When a C atom (in C4H10Al; bonded to 2 H, C and Al; one of 2 alike) of reacted AlEt3 (split into C4H10Al (on Ge) and C2H5 (on Si)) on bare Si0.5Ge0.5(100), with buckled dimers (p(2×2)) (coverage 0.82 per nm²) is calculated with HSE06 ΔSCF on r²SCAN+rVV10 geometries (remark: not checked against measurements; one random arrangement of the alloy; other products may be lower), the core-level shift (CLS) of C 1s relative to carbon bonded to 2 H, one C and one Al in the free AlEt3 molecule is -0.85 eV.

We ran r²SCAN ΔSCF on a metal with a share of the trapped electrons at an O vacancy (charge 0) in amorphous InGaO_x (In/Ga = 3/1) (remark: not checked against measurements; a learned potential made the glass; some sites may ionize in a larger cell; some sites aren't minima in HSE06; some sites include a lasting rearrangement of the glass) and found that its mean In 3d binding energy of the 5 sites bound to 5 O minus that of all In atoms in the defect-free film is -0.29 eV.

We ran DFT (LDA) on SrHfO3 (perovskite, 8 f.u. cell, 2 Ba in place of Sr) (one SQS realization, zero-stress geometry, s.g. P21/m) (remark: not checked against measurements) and found that its theoretical electronic band gap is 4.0 eV.

When O on N's site next to P on Si's site in beta-Si3N4 (space group P63/m) (charge +1, spin 1/2, on the N site with 3 Si at a mean 1.73 Å, about Cs symmetry, nucleus: N with 3 Si at 1.74 to 1.75 Å, 2.61 Å from the atom with the most spin) is calculated with hybrid DFT (HSE06) (remark: this charge is never the stable one), the isotropic ¹⁴N hfcc is 4.99 MHz, the nitrogen-14 anisotropic hyperfine parameter (A∥ − a)/2 is 3.08 MHz, the ¹⁴N nuclear quadrupole coupling constant is -1.94 MHz, the EFG asymmetry parameter η is 0.20, the ∫(ρ↑ − ρ↓) dV over the atom's Voronoi cell is 0.058 electrons and the net s-electron spin within the atom's projector augmented-wave sphere is 0.002 electrons.

We ran DFT (r2SCAN) on an O atom (bonded to 1 In, 1 Ga and 2 Zn; 2.92 Å from the defect) at interstitial H (charge +1; as a hydroxyl; nearest metals Ga at 2.3 Å, Zn at 2.5 Å, Zn at 2.5 Å, In at 2.6 Å and Zn at 2.7 Å) in InGaZnO4 in the amorphous phase (remark: such values missed their lab check; a learned potential made the glass) and found that its C_Q(¹⁷O) is 2.70 MHz and its EFG asymmetry parameter η is 0.65.

We ran hybrid DFT (HSE06) on Ti_Si in 4H-silicon carbide (space group No. 186) (Wyckoff 2a site, 4-fold coordinated by C, mean neighbour distance 1.88 Å) and found that its Ti–C nearest-neighbour bond length for charge -1 is 2.02 Å and its Ti off-site displacement, q = -1 is 0.12 Å.

When an isolated system of one neutral chlorine atom and one neutral bromine atom (lowest state found, head-on (180° c.m. scattering), c.m. energies) is calculated with scalar-relativistic CCSD(T) (remark: not checked against measurements), the minimum interatomic separation R_min in a collision at 1 eV is 1.717 Å, the minimum interatomic separation R_min in a collision at 3 eV is 1.642 Å, the minimum interatomic separation R_min in a collision at 10 eV is 1.488 Å, the minimum interatomic separation R_min in a collision at 30 eV is 1.289 Å, the minimum interatomic separation R_min in a collision at 100 eV is 1.028 Å and the minimum interatomic separation R_min in a collision at 300 eV is 0.763 Å.

We ran DFT (r2SCAN) on an O atom (bonded to 1 In, 1 Ga and 2 Zn; 2.36 Å from the defect) at an O vacancy (charge +2; the missing O was bonded to 3 In and 1 Zn; nearest metals In at 2.3 Å, In at 2.4 Å, In at 2.4 Å, Zn at 2.7 Å and Ga at 3.6 Å) in a-In–Ga–Zn–O with cation ratio In:Ga:Zn = 4:1:1 (remark: such values missed their lab check; a learned potential made the glass; includes a lasting rearrangement of the glass; the sign means little, as η is near 1) and found that its C_Q(¹⁷O) is 3.50 MHz and its EFG asymmetry parameter η is 0.90.

When acac* + H2O* → Hacac* + OH* on Ru(10-15) (Hacac: acetylacetone (enol), acac: acetylacetonate) is calculated with RPBE//rev-vdW-DF2 (remark: not checked against measurements), the reaction energy E_rxn, non-interacting separate adsorbates is -0.11 eV.

When the gas-phase dissociative ionization e⁻ + RhCp(CO)2 → RhCp(CO)⁺ + CO + 2 e⁻ is calculated with ωB97M-V//ωB97X-D3(BJ) (remark: not checked against measurements; far from the other functionals), the thermochemical onset at 0 K is 8.87 eV.

When the reaction Hf(NMe2)4 → HfC8H24N4(H)* (in which the surface's O-H bond parts, with what it took from the surface in brackets; Hf(NMe2)4 = tetrakis(dimethylamido)hafnium) at a full inhibitor layer of acetylacetone (enol) (bound by Hacac + OH* → C5H7O2* + H2O; 3.3 per nm²) on amorphous HfO2 with 6.7×10¹⁴ OH/cm² (A = 1.19 nm², P = 10 Pa) is calculated with transition-state theory on r²SCAN+rVV10 (remark: not checked against measurements; one patch of a glass that a learned potential made; with estimated vibrations), the Arrhenius activation energy at 250 °C, relative to the adsorbed state is 0.93 eV, the log10(ν / s⁻¹) of the reaction out of the adsorbed state at 250 °C is 8.7, the log10 of the rate constant from the adsorbed state in s⁻¹ at 250 °C is -0.2, the log10(k_rev/s⁻¹) at 250 °C is 8.2 and the log10 of the site-normalized forward reaction rate in s⁻¹ at 250 °C, treating the reaction as irreversible is -9.2.

When a single Rh adatom on graphene (unreacted with the surface) is calculated with DFT-PBEsol (remark: the same calculation in r2SCAN+rVV10 missed its lab check), the energy gain on adsorption of an isolated atom, E(slab) + E(free atom) − E(adatom/slab) is 2.34 eV.

We ran DFT (LDA) on ferroelectric Pca21-phase HfO2 with uncompensated V_O (4.69% of O sites) (at zero stress, Hf32O61 supercell without domain walls, tensor axes: 1 long axis, 3 along P (P = 0 in fluorite)) (remark: not checked against measurements) and found that its C11 is 414 GPa, its C22 is 390 GPa, its C33 is 342 GPa, its C23 is 125 GPa, its C13 is 126 GPa and its C12 is 166 GPa.

When Li_Al in α-alumina (q = -2, without phonon-carrier scattering, orientational average) is calculated with PBEsol (partly with r²SCAN force constants) + T-matrix and Boltzmann transport (remark: the same calculation in r2SCAN missed its lab check on dopants that give free carriers; the defect's scattering is probably a little low), the threshold defect concentration (10% decrease in lattice thermal conductivity κ_lat, 300 K) is 9.3e+19 cm^-3.

We ran ωB97M-V/SMD//B3LYP-D4 on the second intermediate in the aqueous cleavage of the Si-N bond of Si(NH2)3-NHSi(OH)3 (a cluster model of silicon nitride) by water (helped by H3PO4) (3 further explicit waters, etchant at 1 mol/L, associative path; at this point: adduct) and found that its bond order (Wiberg) of the Si–N linkage to the departing fragment is 0.79, its IAO net charge q(Si) of the central atom is 1.74 e, its leaving N atom charge (IAO) is -1.19 e and its Wiberg bond order (WBO) of the new silicon–oxygen bond is 0.54.

We ran r²SCAN + Landauer transport on Mg at the grain boundary of a Σ3 (112)[1-10] symmetric tilt bicrystal of fcc Cu (substitutional (Cu replaced), solute loading 6.39 atoms per nm²) (remark: this method missed its lab check on pure metals' clean boundaries; the solute changed the boundary's structure; may not be converged) and found that its impurity-induced excess boundary resistance (resistance × area) is 0.051 fΩ m², its AR is 0.156 fΩ m², its average electron reflection coefficient is 15.0 % and its area-normalised Landauer conductance, G/A is 0.9588 ×10¹⁵ S/m².

We ran LAK on r²SCAN geometries on an O atom (bonded to 3 Ga; 2.98 Å from the defect) at an O vacancy (charge +2; the missing O was bonded to 3 Ga; nearest metals Ga at 1.7 Å, Ga at 2.1 Å, Ga at 2.2 Å, Ga at 2.4 Å and Ga at 3.2 Å) in amorphous In-Ga oxide (In:Ga = 1:5) (remark: such values missed their lab check; a learned potential made the glass) and found that its C_Q(¹⁷O) is 5.58 MHz.

We ran ωB97M(2)//PBE0-D3(BJ) on the gas-phase reaction CH3NHCH2CH2N(CH3)CH3 → CH3N(CH2)CH3 + CH3NHCH2 (remark: not checked against measurements) and found that its ΔH_298K of reaction is 303.8 kJ mol⁻¹.

We ran r²SCAN+rVV10 on polar orthorhombic (Pca21) HfO2 with Si on 6.25% of the cation sites (0% biaxially strained (001) film, disorder represented by a single Hf30Si2O64 SQS, concerted polarization flip along the tetragonal pathway) (remark: the tetragonal structure is distorted) and found that its average anion displacement during polarization switching, measured against the cations is 0.447 Å and its path-averaged dynamical charge of the anion is -1.91 e.

When an isolated pair of neutral N and Fe atoms (lowest electronic state found, relative to the separate atoms) is calculated with scalar-relativistic PBE0 (remark: not checked against measurements), the interaction potential at an internuclear distance of 0.125 Å is 8952.0 eV, the interaction potential at an internuclear distance of 0.15 Å is 6507.6 eV, the interaction potential at an internuclear distance of 0.2 Å is 3712.4 eV, the interaction potential at an internuclear distance of 0.25 Å is 2286.2 eV, the interaction potential at an internuclear distance of 0.3 Å is 1503.4 eV and the interaction potential at an internuclear distance of 0.35 Å is 1042.6 eV.

We ran HSE06 on r²SCAN geometries on a Ga atom (neighbours O at 1.80, 1.80, 1.87 and 1.88 Å; nearest metal Ga at 2.86 Å; 2.11 Å from the defect) at an O vacancy (charge +1; the missing O was bonded to 3 Ga; nearest metals Ga at 1.8 Å, Ga at 2.1 Å, Ga at 3.0 Å, Ga at 3.2 Å and Ga at 3.3 Å) in Ga2O3 in the amorphous phase (remark: not checked against measurements; a learned potential made the glass; this method's Ga and In couplings were 30 to 70% too small in two measured radicals; the isotropic part lacks core polarization; this form is never the stable one in HSE06) and found that its isotropic ⁶⁹Ga hyperfine interaction A_iso is 5.7 MHz, its ⁶⁹Ga principal hyperfine coupling (smallest in magnitude) is -0.7 MHz, its intermediate-magnitude principal value of the ⁶⁹Ga hyperfine tensor is 1.1 MHz and its ⁶⁹Ga hyperfine principal value (largest in magnitude) is 16.8 MHz.

We ran DFT (r2SCAN) on interstitial F at the Σ7 (321)[-111] symmetric tilt grain boundary in CsCl-type RuAl (one solute atom per 1.00 nm²) (remark: not checked against measurements; the host has moments that may be an artifact) and found that its Rice-Wang change in work of separation per solute atom, solute at its most stable site on either fracture surface (negative if embrittling) is -3.00 eV, its W_sep(segregated) − W_sep(clean), solute at the lowest-energy site on either fracture surface is -0.48 J/m^2 and its fracture-surface segregation energy, lowest over the sites of both surfaces, relative to interstitial solute in bulk RuAl (negative = attractive) is -5.19 eV.

When the reactant complex of the gas-phase ligand exchange AlCl3 + Al(N(CH3)2)3 → Al(N(CH3)2)Cl2 + Al(N(CH3)2)2Cl (singlet) is calculated with ωB97X-D3(BJ), the Al-Cl internuclear distance for the bond formed in going from reactants to products is 2.66 Å and the Al–Cl Mayer BO (bond made in the reaction) is 0.28.

When the gas-phase dissociative electron attachment e⁻ + Nb(NtBu)Cl3 → NbCl3⁻ + NtBu is calculated with PBE0-D3(BJ)//ωB97X-D3(BJ) (remark: not checked against measurements), the thermochemical onset at 0 K is 3.38 eV.

We ran DFT (r2SCAN) on a regular Ge-O bond near the interface of GeO2 on Ge(001) (1.4 Å into the amorphous GeO2 from interface 1, total charge 0, reaction: Ge-O + HF → Ge-F + H-O) (remark: one path at one site in one model; may include a change elsewhere in the stack; the bonds that change differ from those named; not checked against measurements) and found that its EFS relative to neutral site + HF(g) is -0.36 eV.

We ran rev-vdW-DF2 on the reaction Ti(CH3CH(CH3)O)4* → Ti(CH3CH(CH3)O)3* + CH3CH(CH3)O* on Si-terminated C54-TiSi2(111) precovered with 17.6 Ti per nm² (lateral cell area: 1.82 nm²) (remark: this method missed its lab check on clean surfaces' barriers; only an estimate, as no saddle converged) and found that its TS energy vs. gas-phase reactant is -5.11 eV and its ΔΔE_TS (covered − clean, each vs. gas phase) is -4.59 eV.

We ran scalar-relativistic CCSD(T) on an isolated system of one neutral bromine atom and one neutral rubidium atom (lowest state found, head-on (180° c.m. scattering), c.m. energies) (remark: not checked against measurements) and found that its minimum interatomic separation R_min in a collision at 1 eV is 2.093 Å, its minimum interatomic separation R_min in a collision at 3 eV is 1.998 Å, its minimum interatomic separation R_min in a collision at 10 eV is 1.788 Å, its minimum interatomic separation R_min in a collision at 30 eV is 1.493 Å, its minimum interatomic separation R_min in a collision at 100 eV is 1.152 Å and its minimum interatomic separation R_min in a collision at 300 eV is 0.869 Å.

When the gas-phase ion-pair formation e⁻ + Hf(NEtMe)3 → Hf(NEtMe)2⁺ (rearranged) + NEtMe⁻ + e⁻ is calculated with ωB97M-V//ωB97X-D3(BJ) (remark: not checked against measurements), the thermochemical onset at 0 K is 8.53 eV.

When an isolated pair of neutral Pd and Hf atoms (lowest electronic state found, positive if the Hf end is positive) is calculated with scalar-relativistic r²SCAN, the electric dipole moment μ(r = 0.35 Å) is 2.69 D, the electric dipole moment μ(r = 0.4 Å) is -0.94 D, the electric dipole moment μ(r = 0.45 Å) is -0.52 D, the electric dipole moment μ(r = 0.5 Å) is 1.44 D, the electric dipole moment μ(r = 0.6 Å) is 3.05 D and the electric dipole moment μ(r = 0.7 Å) is 0.21 D.

When one Xe atom in hydrogenated amorphous silicon carbonitride (SiCN:H) with 21% H (modelled as Si46N32C26H28) (at one cell's bottleneck, in a ring of 6 Si, 3 C and 3 N atoms, centred 1 Å from the nearest atom of the undisturbed glass, closest contact Xe to H 2.07 Å, at the transition state) is calculated with r²SCAN+rVV10 (remark: the glass is a bond-switching model), the q_Bader(Xe) is 0.03 e, the maximum displacement d_max of any glass atom is 3.00 Å and the energy cost of deforming the glass is 4.02 eV.

We ran ωB97X-D3(BJ) on the reactant complex of the gas-phase reaction Hf(CH3O)3Cp + Si(NH2)4 → Hf(CH3O)3(NH2) + Si(NH2)3(cyclo[CHCHCHCHCH]) (singlet; second reactant: a molecular model of an amino group; surface modeled: silicon nitride) and found that its Si-C internuclear distance for the bond formed in going from reactants to products is 4.71 Å and its Si–C Mayer BO (bond made in the reaction) is 0.00.

When a free-standing wire, 1.65 nm across and running along [100], of tungsten disilicide (space group No. 139) (51 atoms per unit cell, composition W17Si34, T = 300 K, transport along the wire axis) is calculated with PBEsol on rescaled r²SCAN geometries (remark: not checked against measurements; functionals differ widely on its moments; the k-mesh may miscount a channel), the ballistic Landauer conductance at μ − EF = -0.2 eV is 10.7 G₀, the ballistic Landauer conductance at μ − EF = -0.1 eV is 11.3 G₀, the ballistic Landauer conductance at μ − EF = +0.1 eV is 6.32 G₀ and the ballistic Landauer conductance at μ − EF = +0.2 eV is 7.37 G₀.